Calculated properties

With PBE+D3(BJ), we obtain for InGaBAl3P6 (#8) (remark: doubtful: it includes the strain energy of another functional's geometry) an energy of mixing from InGa2Al3P6 and InB2Al3P6 in the Cm structure of 28.83 meV/atom.